First-principles data

[r2SCAN] tetragonal B1 Ga1 P2 [P-4m2, No. 115]: directionally averaged hole effective mass (harmonic mean) = 0.244 m_e
[GLLB-SC] Bi1 Ge1 In1 Te4, 2D slab, strained -0.5% along both in-plane axes (remark: doubtful: the k-points may have missed a band edge, or a crossing of bands): directionally averaged hole effective mass (harmonic mean) = 0.339 m_e
[GLLB-SC] trigonal Al2 Ga1 N3 [P3m1, No. 156], (10-10) in-plane biaxial strain of +0.75% (remark: doubtful): directionally averaged hole effective mass (harmonic mean) = 0.618 m_e
[PBEsol] orthorhombic SiO2 (silicon dioxide) [Fddd, No. 70], uniaxial ε_[001] = +3.6%, ε⊥ = 0: directionally averaged hole effective mass (harmonic mean) = 2.342 m_e, elastic strain energy = 9.163 meV atom⁻¹, σ (uniaxial, tension positive) = 6.296 GPa
[LDA] Y2InGaO6 [P-6m2]: directionally averaged hole effective mass (harmonic mean) = 1.127 m_e
[PBEsol] trigonal Al3 In5 N8 [P3m1, No. 156]: directionally averaged hole effective mass (harmonic mean) = 0.314 m_e
[PBE] monoclinic Cd1 Mg1 O4 Pb2 [Pm, No. 6] (remark: doubtful): directionally averaged hole effective mass (harmonic mean) = 2.709 m_e
[PBE] K2NiF4-type distrontium stannate [I4/mmm, No. 139], (100) in-plane biaxial strain of +2.4%: directionally averaged hole effective mass (harmonic mean) = 1.444 m_e, elastic strain energy = 12.51 meV atom⁻¹, ⟨σ∥⟩ (tension positive) = 5.104 GPa
[PBE] orthorhombic Hf1 O6 Pb2 Ti1 [Pmm2, No. 25], (001) in-plane biaxial strain of -1% (remark: doubtful): directionally averaged hole effective mass (harmonic mean) = 0.476 m_e
[PBEsol] α-lead difluoride, (010) in-plane biaxial strain of +0.5% (remark: doubtful): directionally averaged hole effective mass (harmonic mean) = 1.611 m_e
[PBE] ferroelectric LN [R3c, No. 161] (remark: doubtful): directionally averaged hole effective mass (harmonic mean) = 1.913 m_e
[PBE] BiSeI [Pnma] (remark: doubtful): directionally averaged hole effective mass (harmonic mean) = 0.620 m_e
[r2SCAN] trigonal Mg3 S1 Te5 Zn3 [P3m1, No. 156]: directionally averaged hole effective mass (harmonic mean) = 0.379 m_e
[PBE] trigonal Al1 Ga1 In1 N3 [P3m1, No. 156], (0001) in-plane biaxial strain of +1.5%: directionally averaged hole effective mass (harmonic mean) = 0.514 m_e
[PBEsol] Sn2BiTaO6 [Amm2] (remark: doubtful): directionally averaged hole effective mass (harmonic mean) = 0.650 m_e
[r2SCAN] diopside (calcium magnesium disilicate) [C2/c, No. 15], (001) in-plane biaxial strain of -1%: directionally averaged hole effective mass (harmonic mean) = 2.290 m_e, elastic strain energy = 2.036 meV atom⁻¹, ⟨σ∥⟩ (tension positive) = -2.676 GPa